DFT results

compound	symmetry	system	method	specific surface energy [J m⁻²]
Eu2Os3B5	C2	(20-1) surface, ending in half a plane of B over Eu	r2SCAN	1.9
C9H11Cd2NO13	P-1, no. 2	(100) facet, terminated by H (out of H2O2), with a half layer of H, HO2 (out of H2O2) and 2 O beneath	r²SCAN+rVV10	0.3
BaSe2	C2/c, no. 15	(111) facet, Se-terminated, with Ba, Se and Se beneath	r²SCAN+rVV10	0.4
Ca2FePtO6	P21/c, no. 14	(10-1) facet, terminated by 2 O, with O beneath	r2SCAN	1.2
CaSeO4	Cmce, no. 64	(110) facet, O-terminated, with O and CaSe beneath	r2SCAN	0.5
K3DyAs2S8	C2/c, no. 15	(110) facet, K-terminated, with As beneath	r²SCAN+rVV10	0.4
PdAu2F8	P21/c, no. 14	(10-1) facet, F-terminated, with AuF2 (out of AuF3), F (out of AuF3) and Pd beneath	r2SCAN	0.3
D019 WIr3	P63/mmc	(0001) surface, ending in WIr3 over WIr3	r2SCAN	2.8
Au2InSn	Pmmn, no. 59	(001) facet, Sn-terminated, with 2 Au beneath	r2SCAN	0.7
Sr3CuRhO6	C2/c, no. 15	(010) facet, Sr2O2-terminated, with Sr beneath	r2SCAN	1.1
Sr2CuFeO3S	P4/nmm, no. 129	(001) facet, O-terminated, with Sr beneath	r2SCAN	0.8
CuRu2O6	P42/mnm, no. 136	(100) facet, terminated by 3 O, with CuRu2 beneath	r2SCAN	1.1
BaMg5Ag2	Immm	(100) surface, ending in BaMg5Ag2 over BaMg5Ag2	r2SCAN	0.7
TiRhIrZn	F-43m, no. 216	(100) facet, terminated by a half layer of RhIr, with TiZn beneath	r2SCAN	2.7
rocksalt NaH	-	(100) facet, NaH-terminated, with NaH beneath	r2SCAN	0.2
Co2Al2Si	P-3m1, no. 164	(01-11) facet, Al-terminated, with Co beneath	r2SCAN	2.0